Computed values

With PBEsol, we obtain for scandium indium niobium sulfide (ScInNb<sub>2</sub>S<sub>8</sub>) in P2, #3 (remark: doubtful: the cell and its end members may not have kept one structure) a ΔE<sub>mix</sub> vs. P2/c ScNbS<sub>4</sub> and P2/c InNbS<sub>4</sub> of 7.090 meV atom⁻¹.